Calculated properties

DFT-r2SCAN predicts that Au1 S2 Sc4 Se1 in P2/m has a density of states at the Fermi energy of 0.59 per eV per atom.
DFT-r2SCAN gives Ba2 Cl1 O4 V1 in Pbcm a Bader partial charge averaged over Ba sites of 1.64 e, a Bader partial charge averaged over V sites of 2.22 e, a Bader partial charge averaged over O sites of -1.17 e and a Bader partial charge averaged over Cl sites of -0.82 e.
r2SCAN+U predicts that Ca1 O5 Ti1 V1 in C2/c has a nearest-neighbour V–O distance of 1.77 angstrom, a nearest-neighbour Ti–O distance of 1.89 angstrom and a nearest-neighbour Ca–O distance of 2.31 angstrom.
DFT-r2SCAN predicts that Mg1 Se8 Ti4 in C2/m has a density of states at the Fermi energy of 0.50 per eV per atom.
r2SCAN+rVV10 predicts that K2 Po1 S2 Ti1 in Cmcm has an electron density-of-states effective mass of 2.8 m_e, an effective density of states for electrons at T = 300 K of 1.2e+20 cm⁻³, a gap to the next-higher conduction band of 0.45 eV, an effective mass (holes) of 0.67 m_e, a m*<sub>DOS</sub>,h of 1.0 m_e and a valence band effective density of states N<sub>v</sub> at 300 K of 2.6e+19 cm⁻³.
r2SCAN+rVV10 gives SrYScTe4 in P2/m a bulk modulus B of 36 GPa.
DFT-r2SCAN predicts that Ba5Sb2O9(O2) in C2/c has a r2SCAN gap without SOC of 3.56 eV.
DFT-r2SCAN gives Cr1 Ir2 Ni5 in Pbam a net magnetic moment μ of 0.43 μ_B/atom.
DFT-r2SCAN gives Pd6AuGa2 in Fmmm an absorption cross section per unit volume of a small sphere in water from 400 to 700 nm of 22 μm²/μm³ and an absorption cross section per unit volume of a small sphere in water from 700 to 1350 nm of 5.1 μm²/μm³.
r2SCAN+rVV10 shifted to the HSE06 gap predicts that H1 Pa1 S1 Te1 in R3m has a n<sub>∞</sub> of 3.18, a high-frequency dielectric constant of 10.1, a n(589 nm) of 4.49, a static electronic birefringence of 0.253, a birefringence at a wavelength of 589 nm of 0.545 and a direct absorption onset at α = 1 μm⁻¹ of 2.06 eV.
DFT-r2SCAN predicts that Y4Ir3Pd in P4/mmm has a net spin moment with SOC of 0.43 μB per formula unit.
r2SCAN+SOC predicts that titanium disulfide in P6<sub>3</sub>/mmc has a spin-splitting energy ΔE (VB) of 0.00 meV, a coefficient α of the SOC-induced valence-band spin splitting of 0.00 eV Å, a magnitude of the conduction-band spin splitting of 0.00 meV and a conduction-band spin-splitting coefficient α of 0.00 eV Å.